Simulation summary

Crystal & Case & Method & Remark & Result \\
\hline
amorphous Ga-Zn-O with Ga:Zn = 1:1 & O atom (bonded to 2 Ga and 1 Zn at 1.83 to 1.96 Å), defect-free, quenched sample 8 & r²SCAN & such values missed their lab check; a learned potential made the glass; the sign means little, as η is near 1 & quadrupole coupling C_Q of ¹⁷O 4.70 MHz; field-gradient asymmetry η 0.91 \\
amorphous Ga-Zn-O with Ga:Zn = 1:5 & O atom (bonded to 1 Ga and 3 Zn; 3.39 Å from the defect) at interstitial H (charge -1; as a hydroxyl; nearest metals Zn at 2.5 Å, Zn at 2.5 Å, Zn at 3.3 Å, Zn at 3.4 Å and Zn at 3.6 Å) & HSE06 on r2SCAN geometries & such values missed their lab check; a learned potential made the glass; it may ionize in a larger cell; metals trap two of the electrons, and in HSE06 such forms are almost never as stable as charge +1 & quadrupole coupling C_Q of ¹⁷O 4.27 MHz \\
amorphous In-Ga-Zn-O (In:Ga:Zn = 2:3:1) & O atom (bonded to 2 Ga and 1 Zn; 2.81 Å from the defect) at an O vacancy holding two H (charge 0; as two H on metals; the missing O was bonded to 1 In and 2 Ga; nearest metals Ga at 2.0 Å, In at 2.1 Å, Ga at 2.5 Å, In at 3.0 Å and Ga at 3.4 Å) & HSE06 on r2SCAN geometries & such values missed their lab check; a learned potential made the glass & quadrupole coupling C_Q of ¹⁷O 6.02 MHz \\
amorphous form of Ga$_2$O$_3$ & O atom (bonded to 3 Ga at 1.84 to 2.10 Å) (the higher in coupling of 2 such), defect-free, quenched sample 7 & r²SCAN & such values missed their lab check; a learned potential made the glass & quadrupole coupling C_Q of ¹⁷O 5.95 MHz; field-gradient asymmetry η 0.70 \\
amorphous In-Ga-Zn-O (In:Ga:Zn = 1:3:6) & O atom (bonded to 1 Ga and 2 Zn at 1.80 to 1.99 Å), defect-free, quenched sample 7 & r²SCAN & such values missed their lab check; a learned potential made the glass & quadrupole coupling C_Q of ¹⁷O 3.61 MHz; field-gradient asymmetry η 0.37 \\
amorphous Ga-Zn-O with Ga:Zn = 2:1 & O atom (bonded to 2 Ga and 2 Zn; 3.28 Å from the defect) at interstitial H (charge +1; as a hydroxyl; nearest metals Ga at 2.4 Å, Zn at 2.5 Å, Ga at 2.5 Å, Ga at 2.6 Å and Zn at 3.3 Å) & r²SCAN & such values missed their lab check; a learned potential made the glass & quadrupole coupling C_Q of ¹⁷O -3.97 MHz; field-gradient asymmetry η 0.61 \\
amorphous In-Ga-O with In:Ga = 1:2 & O atom (bonded to 1 In and 3 Ga; 3.97 Å from the defect) at interstitial H (charge -1; as a hydroxyl; nearest metals Ga at 2.5 Å, Ga at 2.5 Å, Ga at 2.5 Å, Ga at 2.6 Å and In at 2.8 Å) & HSE06 on r2SCAN geometries & such values missed their lab check; a learned potential made the glass; metals trap two of the electrons, and in HSE06 such forms are almost never as stable as charge +1; includes a lasting rearrangement of the glass; the sign means little, as η is near 1 & quadrupole coupling C_Q of ¹⁷O 2.27 MHz \\
amorphous In-Ga-Zn oxide (In:Ga:Zn = 1:3:2) & O atom (bonded to 1 In and 2 Ga; 2.83 Å from the defect) at interstitial H (charge -1; as H on metal; nearest metals Ga at 1.6 Å, Zn at 1.8 Å, Ga at 3.1 Å, In at 3.2 Å and Ga at 3.3 Å) & LAK on r2SCAN geometries & such values missed their lab check; a learned potential made the glass; usually not the lowest form at this charge & quadrupole coupling C_Q of ¹⁷O 4.75 MHz \\
amorphous In-Ga-O with In:Ga = 1:1 & O atom (bonded to 2 In and 1 Ga; 3.08 Å from the defect) at an O vacancy (charge +2; the missing O was bonded to 3 In and 1 Ga; nearest metals In at 2.4 Å, In at 2.4 Å, Ga at 2.5 Å, In at 2.6 Å and Ga at 3.1 Å) & HSE06 on r2SCAN geometries & such values missed their lab check; a learned potential made the glass; includes a lasting rearrangement of the glass & quadrupole coupling C_Q of ¹⁷O 5.38 MHz \\
amorphous form of InGaZnO$_4$ & O atom (bonded to 2 In and 2 Zn; 2.68 Å from the defect) at an O vacancy with one H 4.2 Å away (charge -1; as H on metal; the missing O was bonded to 2 In, 1 Ga and 1 Zn; the metals nearest to the vacant site are In at 1.6 Å, In at 2.0 Å, Zn at 2.2 Å, Ga at 3.3 Å and Ga at 3.4 Å) & LAK on r2SCAN geometries & such values missed their lab check; a learned potential made the glass; metals trap two of the electrons, and in HSE06 such forms are almost never as stable as charge +1; the sign means little, as η is near 1 & quadrupole coupling C_Q of ¹⁷O -2.40 MHz \\
amorphous In-Ga-O with In:Ga = 1:5 & O atom (bonded to 1 In and 2 Ga at 1.84 to 2.33 Å), defect-free, quenched sample 3 & r²SCAN & such values missed their lab check; a learned potential made the glass & quadrupole coupling C_Q of ¹⁷O 5.43 MHz; field-gradient asymmetry η 0.30 \\
amorphous In-Ga-Zn oxide (In:Ga:Zn = 5:1:6) & O atom (bonded to 1 Ga and 2 Zn; 3.34 Å from the defect) at an O vacancy (charge 0; the missing O was bonded to 4 Zn; nearest metals Zn at 1.5 Å, Zn at 1.6 Å, Zn at 1.7 Å, Zn at 2.9 Å and Zn at 3.2 Å) & LAK on r2SCAN geometries & such values missed their lab check; a learned potential made the glass & quadrupole coupling C_Q of ¹⁷O 4.72 MHz \\
amorphous In-Ga-O with In:Ga = 2:1 & O atom (bonded to 2 In and 1 Ga; to 3 In and 1 Ga without the defect; 3.81 Å from the defect) at interstitial H (charge +1; as a hydroxyl; nearest metals Ga at 2.3 Å, In at 2.4 Å, Ga at 2.6 Å, In at 3.0 Å and In at 3.4 Å) & r²SCAN & such values missed their lab check; a learned potential made the glass & quadrupole coupling C_Q of ¹⁷O 3.63 MHz; field-gradient asymmetry η 0.43 \\
amorphous Ga-Zn-O with Ga:Zn = 1:2 & O atom (bonded to 4 Zn at 1.96 to 2.09 Å), defect-free, quenched sample 3 & HSE06 on r2SCAN geometries & such values missed their lab check; a learned potential made the glass & quadrupole coupling C_Q of ¹⁷O -1.70 MHz \\
amorphous In-Zn-O with In:Zn = 5:1 & O atom (bonded to 2 In and 2 Zn at 2.00 to 2.26 Å), defect-free, quenched sample 4 & r²SCAN & such values missed their lab check; a learned potential made the glass & quadrupole coupling C_Q of ¹⁷O -1.77 MHz; field-gradient asymmetry η 0.30 \\
amorphous In-Ga-Zn-O (In:Ga:Zn = 3:2:1) & O atom (bonded to 1 In, 1 Ga and 1 Zn at 1.84 to 2.13 Å), defect-free, quenched sample 5 & r²SCAN & such values missed their lab check; a learned potential made the glass & quadrupole coupling C_Q of ¹⁷O -4.54 MHz; field-gradient asymmetry η 0.61 \\
amorphous In-Zn oxide (In:Zn = 2:1) & O atom (bonded to 4 In at 2.11 to 2.26 Å), defect-free, quenched sample 5 & HSE06 on r2SCAN geometries & such values missed their lab check; a learned potential made the glass & quadrupole coupling C_Q of ¹⁷O 1.59 MHz \\
amorphous In-Zn-O with In:Zn = 1:5 & O atom (bonded to 1 In and 3 Zn; 3.61 Å from the defect) at an O vacancy with one H 2.3 Å away (charge -1; as H on metal; the missing O was bonded to 1 In and 4 Zn; the metals nearest to the vacant site are Zn at 1.5 Å, Zn at 1.7 Å, Zn at 2.0 Å, Zn at 2.4 Å and In at 2.4 Å) & r²SCAN & such values missed their lab check; a learned potential made the glass; it may ionize in a larger cell; metals trap two of the electrons, and in HSE06 such forms are almost never as stable as charge +1 & quadrupole coupling C_Q of ¹⁷O 2.70 MHz; field-gradient asymmetry η 0.72 \\
amorphous In-Ga-Zn-O (In:Ga:Zn = 1:1:2) & O atom (bonded to 2 In and 2 Zn; 3.13 Å from the defect) at an O vacancy (charge +2; the missing O was bonded to 1 Ga and 3 Zn; nearest metals Zn at 2.2 Å, Zn at 2.3 Å, Zn at 2.3 Å, Ga at 2.7 Å and Zn at 3.2 Å) & LAK on r2SCAN geometries & such values missed their lab check; a learned potential made the glass & quadrupole coupling C_Q of ¹⁷O 1.97 MHz \\
amorphous In-Ga-Zn-O (In:Ga:Zn = 1:2:1) & O atom (bonded to 2 In and 2 Ga at 1.89 to 2.34 Å), defect-free, quenched sample 6 & HSE06 on r2SCAN geometries & such values missed their lab check; a learned potential made the glass & quadrupole coupling C_Q of ¹⁷O -2.81 MHz \\
amorphous Ga-Zn-O with Ga:Zn = 5:1 & O atom (bonded to 2 Ga and 1 Zn; 1.61 Å from the defect) at an O vacancy (charge +2; the missing O was bonded to 3 Ga; nearest metals Ga at 1.5 Å, Ga at 2.0 Å, Ga at 2.8 Å, Ga at 3.0 Å and Ga at 3.4 Å) & r²SCAN & such values missed their lab check; a learned potential made the glass & quadrupole coupling C_Q of ¹⁷O 6.16 MHz; field-gradient asymmetry η 0.21 \\
amorphous In-Ga-O with In:Ga = 3:1 & O atom (bonded to 2 In and 1 Ga; 3.61 Å from the defect) at interstitial H (charge -1; as a hydroxyl; nearest metals Ga at 2.3 Å, In at 2.7 Å, In at 2.8 Å, In at 2.9 Å and In at 3.1 Å) & r²SCAN & such values missed their lab check; a learned potential made the glass; metals trap two of the electrons, and in HSE06 such forms are almost never as stable as charge +1; includes a lasting rearrangement of the glass & quadrupole coupling C_Q of ¹⁷O 4.84 MHz; field-gradient asymmetry η 0.30 \\
amorphous In-Ga-Zn oxide (In:Ga:Zn = 1:4:1) & O atom (bonded to 1 In, 1 Ga and 1 Zn at 1.82 to 2.12 Å), defect-free, quenched sample 6 & HSE06 on r2SCAN geometries & such values missed their lab check; a learned potential made the glass; the sign means little, as η is near 1 & quadrupole coupling C_Q of ¹⁷O -4.50 MHz \\
amorphous form of In$_2$O$_3$ & O atom (bonded to 4 In at 2.12 to 2.55 Å), defect-free, quenched sample 5 & r²SCAN & such values missed their lab check; a learned potential made the glass & quadrupole coupling C_Q of ¹⁷O -1.76 MHz; field-gradient asymmetry η 0.31 \\
amorphous In-Zn-O with In:Zn = 1:1 & O atom (bonded to 1 In and 3 Zn; 3.14 Å from the defect) at an O vacancy with one H 2.3 Å away (charge -1; as H on metal; the missing O was bonded to 1 In and 3 Zn; the metals nearest to the vacant site are In at 1.9 Å, Zn at 2.0 Å, Zn at 2.2 Å, Zn at 2.2 Å and In at 3.0 Å) & HSE06 on r2SCAN geometries & such values missed their lab check; a learned potential made the glass; it may ionize in a larger cell; metals trap two of the electrons, and in HSE06 such forms are almost never as stable as charge +1 & quadrupole coupling C_Q of ¹⁷O -2.09 MHz \\
amorphous In-Ga-Zn oxide (In:Ga:Zn = 3:1:1) & O atom (bonded to 3 In; to 4 In without the defect; 3.42 Å from the defect) at an O vacancy (charge +2; the missing O was bonded to 4 In; nearest metals In at 2.2 Å, In at 2.6 Å, In at 2.7 Å, In at 3.1 Å and In at 3.6 Å) & r²SCAN & such values missed their lab check; a learned potential made the glass & quadrupole coupling C_Q of ¹⁷O -3.84 MHz; field-gradient asymmetry η 0.62 \\
amorphous In-Ga-Zn-O (In:Ga:Zn = 2:1:3) & O atom (bonded to 1 In, 1 Ga and 2 Zn; to 1 In and 2 Zn without the defect; 2.61 Å from the defect) at interstitial H (charge -1; as H on metal; nearest metals Zn at 1.6 Å, Zn at 1.7 Å, Ga at 2.5 Å, Zn at 2.5 Å and Ga at 3.0 Å) & r²SCAN & such values missed their lab check; a learned potential made the glass; usually not the lowest form at this charge & quadrupole coupling C_Q of ¹⁷O -2.00 MHz; field-gradient asymmetry η 0.89 \\
amorphous In-Ga-Zn-O (In:Ga:Zn = 2:1:1) & O atom (neighbours Zn at 2.05 Å (which has 4 O), In at 2.16 Å (5 O), In at 2.16 Å (5 O), In at 2.38 Å (6 O); 2.57 Å from the defect) at an O vacancy holding one H (charge -1; as H on metal; the missing O was bonded to 1 Ga and 2 Zn; nearest metals Zn at 1.6 Å, Ga at 1.6 Å, Zn at 2.6 Å, Zn at 2.7 Å and Zn at 3.4 Å) & LAK on r2SCAN geometries & such values missed their lab check; a learned potential made the glass; it may ionize in a larger cell; metals trap two of the electrons, and in HSE06 such forms are almost never as stable as charge +1 & quadrupole coupling C_Q of ¹⁷O -1.05 MHz; field-gradient asymmetry η 0.55 \\
amorphous In-Ga-Zn-O (In:Ga:Zn = 10:1:1) & O atom (bonded to 3 In at 2.07 to 2.12 Å) (the lower in coupling of 2 such), defect-free, quenched sample 6 & HSE06 on r2SCAN geometries & such values missed their lab check; a learned potential made the glass; the sign means little, as η is near 1 & quadrupole coupling C_Q of ¹⁷O -5.15 MHz \\
amorphous In-Zn oxide (In:Zn = 1:2) & O atom (bonded to 2 In and 2 Zn; 2.90 Å from the defect) at an O vacancy holding two H (charge +2; as one H on metal and a hydroxyl; the missing O was bonded to 1 In and 3 Zn; nearest metals Zn at 1.9 Å, Zn at 2.0 Å, In at 2.2 Å, Zn at 2.2 Å and Zn at 2.8 Å) & r²SCAN & such values missed their lab check; a learned potential made the glass; the sign means little, as η is near 1 & quadrupole coupling C_Q of ¹⁷O -2.51 MHz; field-gradient asymmetry η 0.91 \\